Relaxed structures from a DFT study of Al(CH3)2 adsorbed on Al-terminated RuAl(100) precovered with 11.2 CO per nm²

They can include metastable forms and reference structures, such as a clean host or a free molecule. Learned potentials proposed many of the starting structures, and made any amorphous part.

A slab (Al49C14H6O12Ru36), relaxed in rev-vdW-DF2 with the first 48 atoms held:
117
Lattice="10.7907 0 0 -4.1503 9.9606 0 0 0 27.5" pbc="T T F"
Al 0 0 6
Al 4.15 0.83 6
Al 8.3 1.66 6
Al 1.66 2.49 6
Al 5.81 3.32 6
Al -0.83 4.15 6
Al 3.32 4.98 6
Al 7.471 5.81 6
Al 0.83 6.64 6
Al 4.98 7.471 6
Al -1.66 8.3 6
Al 2.49 9.131 6
Ru 2.075 0.415 7.496
Ru 6.225 1.245 7.496
Ru -0.415 2.075 7.496
Ru 3.735 2.905 7.496
Ru 7.886 3.735 7.496
Ru 1.245 4.565 7.496
Ru 5.395 5.395 7.496
Ru -1.245 6.225 7.496
Ru 2.905 7.056 7.496
Ru 7.055 7.886 7.496
Ru 0.415 8.716 7.496
Ru 4.565 9.546 7.496
Al 0 0 8.993
Al 4.15 0.83 8.993
Al 8.3 1.66 8.993
Al 1.66 2.49 8.993
Al 5.81 3.32 8.993
Al -0.83 4.15 8.993
Al 3.32 4.98 8.993
Al 7.471 5.81 8.993
Al 0.83 6.64 8.993
Al 4.98 7.471 8.993
Al -1.66 8.3 8.993
Al 2.49 9.131 8.993
Ru 2.075 0.415 10.489
Ru 6.225 1.245 10.489
Ru -0.415 2.075 10.489
Ru 3.735 2.905 10.489
Ru 7.886 3.735 10.489
Ru 1.245 4.565 10.489
Ru 5.395 5.395 10.489
Ru -1.245 6.225 10.489
Ru 2.905 7.056 10.489
Ru 7.055 7.886 10.489
Ru 0.415 8.716 10.489
Ru 4.565 9.546 10.489
Al 4.142 0.814 11.972
Al 8.277 1.657 11.963
Al 1.671 2.488 11.97
Al 5.806 3.354 11.959
Al -0.805 4.127 11.959
Al 3.363 4.965 11.96
Al 7.461 5.814 11.96
Al 0.831 6.639 11.961
Al 4.965 7.476 11.955
Al -1.665 8.282 11.96
Al 2.488 9.144 11.972
Al 6.623 9.959 11.956
Ru 1.345 4.601 13.441
Ru 2.039 0.408 13.472
Ru 6.173 1.335 13.515
Ru -0.463 2.015 13.5
Ru 5.358 5.465 13.465
Ru -1.278 6.171 13.485
Ru 7.043 7.891 13.502
Ru 0.421 8.678 13.472
Ru 4.552 9.487 13.503
Ru 3.82 2.825 13.626
Ru 7.974 3.79 13.797
Ru 2.909 7.071 13.959
Al 8.22 1.494 14.798
Al 1.679 2.512 14.828
Al -1.676 8.232 14.81
Al 2.359 9.338 14.846
Al 5.868 3.644 14.887
Al -0.488 4.141 14.866
Al 3.336 4.804 14.931
Al 0.62 6.603 14.878
Al -4.048 9.892 14.94
Al 3.846 0.502 14.998
Al 7.42 6.049 15.075
Al 5.175 7.543 15.051
C 5.109 1.829 15.327
C -0.509 1.852 15.671
C 8.154 3.83 15.658
C 5.49 5.592 15.678
C 2.835 7.106 15.8
O 0.304 2.904 16.192
O 5.654 2.624 16.393
O 4.381 4.966 16.475
C 9.256 1.307 16.56
C -1.046 8.64 16.691
O 8.354 3.889 16.835
C 0.354 6.085 16.832
C -3.467 9.758 16.929
C 2.204 9.799 16.853
O 2.724 7.142 16.987
C 7.867 6.439 17.061
C 5.21 7.962 17.077
H 2.741 1.924 17.236
Al 4.696 3.578 17.724
O 9.105 1.27 17.762
O -0.676 8.768 17.788
O 6.296 0.163 17.942
O 0.095 5.725 17.892
C 2.993 2.652 18.032
O -3.325 9.936 18.054
H 2.112 3.302 18.154
O 7.918 6.64 18.187
O 5.276 7.91 18.219
H 6.958 3.964 18.932
H 3.067 2.055 18.957
C 5.894 4.125 19.16
H 5.764 5.188 19.418
H 5.669 3.548 20.071

A slab (Al49C14H6O12Ru36), relaxed in rev-vdW-DF2 with the first 48 atoms held:
117
Lattice="10.7907 0 0 -4.1503 9.9606 0 0 0 27.5" pbc="T T F"
Al 0 0 6
Al 4.15 0.83 6
Al 8.3 1.66 6
Al 1.66 2.49 6
Al 5.81 3.32 6
Al -0.83 4.15 6
Al 3.32 4.98 6
Al 7.471 5.81 6
Al 0.83 6.64 6
Al 4.98 7.471 6
Al -1.66 8.3 6
Al 2.49 9.131 6
Ru 2.075 0.415 7.496
Ru 6.225 1.245 7.496
Ru -0.415 2.075 7.496
Ru 3.735 2.905 7.496
Ru 7.886 3.735 7.496
Ru 1.245 4.565 7.496
Ru 5.395 5.395 7.496
Ru -1.245 6.225 7.496
Ru 2.905 7.056 7.496
Ru 7.055 7.886 7.496
Ru 0.415 8.716 7.496
Ru 4.565 9.546 7.496
Al 0 0 8.993
Al 4.15 0.83 8.993
Al 8.3 1.66 8.993
Al 1.66 2.49 8.993
Al 5.81 3.32 8.993
Al -0.83 4.15 8.993
Al 3.32 4.98 8.993
Al 7.471 5.81 8.993
Al 0.83 6.64 8.993
Al 4.98 7.471 8.993
Al -1.66 8.3 8.993
Al 2.49 9.131 8.993
Ru 2.075 0.415 10.489
Ru 6.225 1.245 10.489
Ru -0.415 2.075 10.489
Ru 3.735 2.905 10.489
Ru 7.886 3.735 10.489
Ru 1.245 4.565 10.489
Ru 5.395 5.395 10.489
Ru -1.245 6.225 10.489
Ru 2.905 7.056 10.489
Ru 7.055 7.886 10.489
Ru 0.415 8.716 10.489
Ru 4.565 9.546 10.489
Al 0.819 6.663 11.944
Al 0.02 0.008 11.989
Al 4.13 0.839 11.998
Al 8.323 1.694 11.981
Al 1.67 2.465 11.999
Al 5.815 3.332 11.988
Al -0.865 4.118 11.983
Al 3.338 4.955 11.959
Al 7.482 5.796 11.98
Al 5.003 7.468 11.954
Al -1.667 8.322 11.989
Al 2.461 9.145 11.951
Ru 1.246 4.592 13.422
Ru 2.896 7.079 13.427
Ru 4.539 9.531 13.441
Ru 6.249 1.279 13.478
Ru -0.397 2.05 13.548
Ru 5.41 5.395 13.467
Ru -1.237 6.212 13.458
Ru 7.073 7.912 13.514
Ru 0.4 8.73 13.518
Ru 3.706 2.893 13.606
Ru 7.894 3.73 13.664
Ru 2.089 0.41 13.991
Al 3.315 5.126 14.798
Al 0.853 6.64 14.802
Al 4.965 7.459 14.803
Al 2.507 9.111 14.813
Al 4.393 0.825 14.947
Al 8.298 1.581 14.892
Al -0.726 4.225 14.867
Al 7.431 5.874 14.862
Al -1.6 8.085 14.921
Al 6.43 9.897 14.913
Al 1.538 2.694 14.95
Al 5.696 3.352 14.951
C 3.392 3.023 15.749
C 2.1 0.487 15.828
C 8.023 3.693 15.827
O -1.638 4.08 16.45
O 3.482 4.409 16.447
C 6.749 3.496 16.656
C 1.193 6.363 16.759
C 4.664 7.037 16.753
C 2.551 8.96 16.82
C 4.792 1.101 16.908
C 8.386 1.373 16.909
C 7.459 6.149 16.884
C -1.222 7.998 16.921
C 6.313 9.511 16.914
O 2.125 0.539 17.022
H 0.143 2.561 17.173
Al 2.705 3.304 17.728
O 6.7 3.546 17.872
O 1.395 6.215 17.882
O 4.512 6.754 17.856
O 5.102 1.161 18.013
C 0.767 3.014 17.958
O 7.373 6.308 18.014
O -0.993 7.906 18.042
O 2.56 8.85 17.965
O 6.254 9.242 18.029
O 8.349 1.385 18.055
H 0.224 3.904 18.307
H 0.76 2.287 18.791
H 4.775 3.559 19.274
C 3.703 3.366 19.395
H 3.575 2.447 19.988
H 3.267 4.191 19.987

A slab (Al49C14H6O12Ru36), relaxed in rev-vdW-DF2 with the first 48 atoms held:
117
Lattice="10.7907 0 0 -4.1503 9.9606 0 0 0 27.5" pbc="T T F"
Al 0 0 6
Al 4.15 0.83 6
Al 8.3 1.66 6
Al 1.66 2.49 6
Al 5.81 3.32 6
Al -0.83 4.15 6
Al 3.32 4.98 6
Al 7.471 5.81 6
Al 0.83 6.64 6
Al 4.98 7.471 6
Al -1.66 8.3 6
Al 2.49 9.131 6
Ru 2.075 0.415 7.496
Ru 6.225 1.245 7.496
Ru -0.415 2.075 7.496
Ru 3.735 2.905 7.496
Ru 7.886 3.735 7.496
Ru 1.245 4.565 7.496
Ru 5.395 5.395 7.496
Ru -1.245 6.225 7.496
Ru 2.905 7.056 7.496
Ru 7.055 7.886 7.496
Ru 0.415 8.716 7.496
Ru 4.565 9.546 7.496
Al 0 0 8.993
Al 4.15 0.83 8.993
Al 8.3 1.66 8.993
Al 1.66 2.49 8.993
Al 5.81 3.32 8.993
Al -0.83 4.15 8.993
Al 3.32 4.98 8.993
Al 7.471 5.81 8.993
Al 0.83 6.64 8.993
Al 4.98 7.471 8.993
Al -1.66 8.3 8.993
Al 2.49 9.131 8.993
Ru 2.075 0.415 10.489
Ru 6.225 1.245 10.489
Ru -0.415 2.075 10.489
Ru 3.735 2.905 10.489
Ru 7.886 3.735 10.489
Ru 1.245 4.565 10.489
Ru 5.395 5.395 10.489
Ru -1.245 6.225 10.489
Ru 2.905 7.056 10.489
Ru 7.055 7.886 10.489
Ru 0.415 8.716 10.489
Ru 4.565 9.546 10.489
Al 1.656 2.486 11.944
Al 5.855 3.291 11.94
Al 0.031 0.028 11.955
Al 4.183 0.81 11.965
Al 8.306 1.671 11.955
Al -0.864 4.174 11.967
Al 3.273 4.99 11.951
Al 7.478 5.842 11.974
Al 0.783 6.638 11.985
Al 4.957 7.454 11.952
Al -1.641 8.27 11.992
Al 2.502 9.124 11.979
Ru 3.749 2.937 13.425
Ru 5.373 5.344 13.415
Ru 2.146 0.41 13.494
Ru 6.271 1.218 13.522
Ru -0.411 2.108 13.491
Ru 1.164 4.525 13.477
Ru 2.829 7.029 13.482
Ru 7.867 3.757 13.612
Ru 6.96 7.957 13.572
Ru 4.684 9.503 13.564
Ru -1.255 6.215 13.704
Ru 0.439 8.722 13.922
Al 8.363 1.587 14.84
Al 5.737 3.33 14.843
Al 4.154 1.053 14.867
Al 1.756 2.529 14.855
Al 3.25 4.843 14.941
Al 7.32 5.898 14.855
Al 4.673 7.005 14.925
Al -1.858 8.364 14.911
Al 2.715 9.133 14.877
Al 0.231 0.361 14.971
Al 0.96 6.482 14.997
Al -0.918 4.032 15.114
C 5.778 8.687 15.098
C 7.888 3.707 15.642
C 1.311 4.608 15.636
C -1.084 6.328 15.834
C 0.458 8.753 15.774
O 5.317 8.079 16.226
O 6.801 3.526 16.391
O 0.283 4.076 16.529
O -1.723 7.394 16.451
C 4.639 1.453 16.806
C 8.779 1.744 16.811
C 0.588 0.015 16.934
C 1.95 2.357 16.914
C 3.88 4.753 16.876
C 6.951 6.098 16.896
C 3.108 9.143 16.927
O 0.474 8.827 16.962
Al -0.299 5.489 17.645
H 2.059 6.721 17.831
O 4.992 1.747 17.859
O 9.047 1.766 17.931
O 4.092 4.649 18.001
O 6.665 6.2 17.991
O -3.469 9.594 18.01
O 2.112 2.399 18.052
O 3.272 9.225 18.052
C 1.25 6.369 18.487
H 8.338 4.233 18.578
C -1.596 4.807 18.953
H 0.928 7.226 19.099
H 1.697 5.63 19.177
H -1.03 4.142 19.63
H -1.986 5.628 19.576

A slab (Al49C14H6O12Ru36), relaxed in rev-vdW-DF2 with the first 48 atoms held:
117
Lattice="10.7907 0 0 -4.1503 9.9606 0 0 0 27.5" pbc="T T F"
Al 0 0 6
Al 4.15 0.83 6
Al 8.3 1.66 6
Al 1.66 2.49 6
Al 5.81 3.32 6
Al -0.83 4.15 6
Al 3.32 4.98 6
Al 7.471 5.81 6
Al 0.83 6.64 6
Al 4.98 7.471 6
Al -1.66 8.3 6
Al 2.49 9.131 6
Ru 2.075 0.415 7.496
Ru 6.225 1.245 7.496
Ru -0.415 2.075 7.496
Ru 3.735 2.905 7.496
Ru 7.886 3.735 7.496
Ru 1.245 4.565 7.496
Ru 5.395 5.395 7.496
Ru -1.245 6.225 7.496
Ru 2.905 7.056 7.496
Ru 7.055 7.886 7.496
Ru 0.415 8.716 7.496
Ru 4.565 9.546 7.496
Al 0 0 8.993
Al 4.15 0.83 8.993
Al 8.3 1.66 8.993
Al 1.66 2.49 8.993
Al 5.81 3.32 8.993
Al -0.83 4.15 8.993
Al 3.32 4.98 8.993
Al 7.471 5.81 8.993
Al 0.83 6.64 8.993
Al 4.98 7.471 8.993
Al -1.66 8.3 8.993
Al 2.49 9.131 8.993
Ru 2.075 0.415 10.489
Ru 6.225 1.245 10.489
Ru -0.415 2.075 10.489
Ru 3.735 2.905 10.489
Ru 7.886 3.735 10.489
Ru 1.245 4.565 10.489
Ru 5.395 5.395 10.489
Ru -1.245 6.225 10.489
Ru 2.905 7.056 10.489
Ru 7.055 7.886 10.489
Ru 0.415 8.716 10.489
Ru 4.565 9.546 10.489
Al 4.118 0.836 11.993
Al 8.299 1.663 11.96
Al 1.67 2.484 11.992
Al 5.803 3.319 11.962
Al -0.825 4.124 11.96
Al 3.341 4.971 11.965
Al 7.474 5.808 11.959
Al 0.827 6.695 11.953
Al 4.987 7.471 11.96
Al -1.659 8.333 11.981
Al 2.462 9.12 11.962
Al -4.13 9.949 11.985
Ru 1.241 4.624 13.433
Ru -1.24 6.246 13.435
Ru 6.19 1.234 13.474
Ru 3.746 2.919 13.538
Ru 7.918 3.712 13.471
Ru 5.426 5.396 13.471
Ru 2.903 7.065 13.486
Ru 7.077 7.882 13.516
Ru 4.55 9.551 13.465
Ru 0.375 8.761 13.557
Ru -0.424 2.042 13.727
Ru 2.062 0.441 13.961
Al 5.871 3.35 14.823
Al -0.832 4.338 14.827
Al 7.479 5.778 14.826
Al 0.845 6.656 14.829
Al 4.973 7.439 14.808
Al 2.489 9.109 14.837
Al 8.104 1.592 14.882
Al 1.679 2.789 14.874
Al 3.344 5.07 14.867
Al -1.632 8.121 14.921
Al 6.423 9.762 14.979
Al 4.358 0.975 15.077
C -0.607 2.261 15.604
C 1.986 0.584 15.8
C 3.436 2.917 15.788
O -0.697 3.215 16.437
O 3.642 4.327 16.515
C 8.082 5.498 16.727
C 5.95 3.634 16.83
C 0.89 6.696 16.844
C 5.214 7.018 16.767
C 2.925 8.907 16.785
C 7.957 1.656 16.888
C -1.808 8.054 16.939
C 4.592 0.247 16.967
O 1.881 0.735 16.987
C 6.093 9.846 16.964
Al 2.876 3.15 17.782
O 8.421 5.265 17.806
O 6.124 3.841 17.942
O 5.338 6.75 17.878
O 3.113 8.753 17.913
O 7.914 1.656 18.038
H 0.454 4.322 18.04
O 0.93 6.812 17.986
O 0.515 9.833 18.049
O -1.841 8.005 18.085
O 5.897 9.772 18.097
C 1.165 3.691 18.573
H 0.621 2.786 18.894
H 4.959 2.055 19.139
C 3.966 2.49 19.277
H 1.459 4.223 19.496
H 3.348 1.753 19.818
H 4.083 3.352 19.959

A slab (Al49C14H6O12Ru36), relaxed in rev-vdW-DF2 with the first 48 atoms held:
117
Lattice="10.7907 0 0 -4.1503 9.9606 0 0 0 27.5" pbc="T T F"
Al 0 0 6
Al 4.15 0.83 6
Al 8.3 1.66 6
Al 1.66 2.49 6
Al 5.81 3.32 6
Al -0.83 4.15 6
Al 3.32 4.98 6
Al 7.471 5.81 6
Al 0.83 6.64 6
Al 4.98 7.471 6
Al -1.66 8.3 6
Al 2.49 9.131 6
Ru 2.075 0.415 7.496
Ru 6.225 1.245 7.496
Ru -0.415 2.075 7.496
Ru 3.735 2.905 7.496
Ru 7.886 3.735 7.496
Ru 1.245 4.565 7.496
Ru 5.395 5.395 7.496
Ru -1.245 6.225 7.496
Ru 2.905 7.056 7.496
Ru 7.055 7.886 7.496
Ru 0.415 8.716 7.496
Ru 4.565 9.546 7.496
Al 0 0 8.993
Al 4.15 0.83 8.993
Al 8.3 1.66 8.993
Al 1.66 2.49 8.993
Al 5.81 3.32 8.993
Al -0.83 4.15 8.993
Al 3.32 4.98 8.993
Al 7.471 5.81 8.993
Al 0.83 6.64 8.993
Al 4.98 7.471 8.993
Al -1.66 8.3 8.993
Al 2.49 9.131 8.993
Ru 2.075 0.415 10.489
Ru 6.225 1.245 10.489
Ru -0.415 2.075 10.489
Ru 3.735 2.905 10.489
Ru 7.886 3.735 10.489
Ru 1.245 4.565 10.489
Ru 5.395 5.395 10.489
Ru -1.245 6.225 10.489
Ru 2.905 7.056 10.489
Ru 7.055 7.886 10.489
Ru 0.415 8.716 10.489
Ru 4.565 9.546 10.489
Al 10.779 0 11.945
Al 0.812 6.615 11.948
Al 4.984 7.485 11.93
Al 4.156 0.844 12.002
Al 8.273 1.686 11.986
Al 1.682 2.498 11.979
Al 5.822 3.311 12
Al -0.818 4.155 11.968
Al 3.33 4.941 11.966
Al 7.475 5.795 11.97
Al -1.649 8.302 11.953
Al 2.477 9.166 11.958
Ru -0.415 2.069 13.448
Ru 2.882 7.057 13.38
Ru 7.051 7.902 13.442
Ru 2.055 0.415 13.49
Ru 7.93 3.761 13.548
Ru 1.307 4.543 13.529
Ru 5.381 5.406 13.485
Ru -1.23 6.219 13.478
Ru 0.432 8.703 13.481
Ru 4.524 9.581 13.475
Ru 6.224 1.245 13.924
Ru 3.741 2.893 13.999
Al 4.978 7.497 14.704
Al -0.774 4.174 14.846
Al 0.808 6.63 14.824
Al -1.678 8.25 14.797
Al 6.63 9.916 14.811
Al 1.451 2.417 14.911
Al 5.971 3.556 14.888
Al 3.297 5.229 14.895
Al 7.476 5.967 14.894
Al 2.538 8.913 14.87
Al 3.966 0.542 14.962
Al 8.554 1.618 14.997
C 6.218 1.277 15.782
C 3.802 2.941 15.839
C 7.762 3.896 15.849
C 8.268 2.818 16.609
O 7.663 5.169 16.583
C -2.178 8.07 16.726
C -0.177 4.361 16.796
C 0.691 7.103 16.768
C 3.028 8.746 16.819
C 6.132 9.731 16.754
C 1.343 1.997 16.894
C 3.247 5.564 16.891
C 3.819 0.249 16.988
O 6.136 1.272 16.969
O 3.87 2.973 17.027
O -2.471 7.941 17.833
O 8.444 2.988 17.881
O 0.26 4.465 17.854
O 0.617 7.309 17.902
O 3.289 8.617 17.931
O 5.893 9.618 17.875
O 1.232 1.797 18.019
O 3.172 5.779 18.014
O 3.708 0.025 18.105
Al 7.716 4.629 18.477
H 5.287 3.608 18.672
C 5.925 4.327 19.197
H 5.362 5.267 19.315
H -1.036 6.161 19.265
C -1.879 5.602 19.682
H 6.077 3.934 20.218
H -2.475 6.307 20.283
H -1.457 4.864 20.387

A slab (Al48C12O12Ru36), relaxed in rev-vdW-DF2 with the first 48 atoms held:
108
Lattice="10.7907 0 0 -4.1503 9.9606 0 0 0 27.5" pbc="T T F"
Al 0 0 6
Al 4.15 0.83 6
Al 8.3 1.66 6
Al 1.66 2.49 6
Al 5.81 3.32 6
Al -0.83 4.15 6
Al 3.32 4.98 6
Al 7.471 5.81 6
Al 0.83 6.64 6
Al 4.98 7.471 6
Al -1.66 8.3 6
Al 2.49 9.131 6
Ru 2.075 0.415 7.496
Ru 6.225 1.245 7.496
Ru -0.415 2.075 7.496
Ru 3.735 2.905 7.496
Ru 7.886 3.735 7.496
Ru 1.245 4.565 7.496
Ru 5.395 5.395 7.496
Ru -1.245 6.225 7.496
Ru 2.905 7.056 7.496
Ru 7.055 7.886 7.496
Ru 0.415 8.716 7.496
Ru 4.565 9.546 7.496
Al 0 0 8.993
Al 4.15 0.83 8.993
Al 8.3 1.66 8.993
Al 1.66 2.49 8.993
Al 5.81 3.32 8.993
Al -0.83 4.15 8.993
Al 3.32 4.98 8.993
Al 7.471 5.81 8.993
Al 0.83 6.64 8.993
Al 4.98 7.471 8.993
Al -1.66 8.3 8.993
Al 2.49 9.131 8.993
Ru 2.075 0.415 10.489
Ru 6.225 1.245 10.489
Ru -0.415 2.075 10.489
Ru 3.735 2.905 10.489
Ru 7.886 3.735 10.489
Ru 1.245 4.565 10.489
Ru 5.395 5.395 10.489
Ru -1.245 6.225 10.489
Ru 2.905 7.056 10.489
Ru 7.055 7.886 10.489
Ru 0.415 8.716 10.489
Ru 4.565 9.546 10.489
Al -0.828 4.126 11.946
Al 0.833 6.665 11.933
Al 0.004 0 12.004
Al 4.118 0.83 11.981
Al 8.314 1.66 11.971
Al 1.677 2.474 12
Al 5.809 3.331 11.958
Al 3.345 4.962 11.96
Al 7.474 5.8 11.95
Al 4.988 7.479 11.959
Al -1.677 8.344 11.964
Al 2.47 9.135 11.951
Ru 6.196 1.253 13.45
Ru 1.249 4.583 13.422
Ru -1.244 6.268 13.4
Ru 2.887 7.071 13.449
Ru 7.921 3.706 13.503
Ru 5.441 5.399 13.46
Ru 7.074 7.874 13.525
Ru 0.377 8.729 13.52
Ru 4.533 9.551 13.498
Ru 3.799 2.91 13.636
Ru 2.05 0.429 13.958
Ru -0.458 2.047 13.974
Al -0.848 4.392 14.741
Al 3.379 5.154 14.816
Al 7.48 5.787 14.834
Al 0.851 6.635 14.813
Al 4.953 7.428 14.804
Al 2.472 9.096 14.825
Al 8.065 1.584 14.917
Al 1.68 2.727 14.89
Al 5.904 3.377 14.87
Al -1.618 8.117 14.914
Al 4.357 0.81 14.954
Al 6.428 9.692 14.99
C 3.34 3.184 15.727
C 1.99 0.552 15.807
C -0.451 2.308 15.819
O 3.608 4.264 16.449
C 0.936 6.076 16.746
C 7.776 5.81 16.827
C 4.823 6.963 16.76
C 2.38 8.795 16.812
C 7.868 1.448 16.921
C 5.885 3.607 16.893
C -1.237 8.089 16.907
O 1.883 0.636 16.993
C 4.537 1.039 16.953
O -0.405 2.59 16.978
C 6.134 9.543 17.008
O 1.027 5.746 17.845
O 4.748 6.669 17.871
O 5.988 3.701 18.032
O 7.881 5.79 17.975
O -1.007 8.032 18.032
O 2.33 8.621 17.95
O 4.695 1.055 18.093
O 7.721 1.371 18.059
O 5.934 9.398 18.128
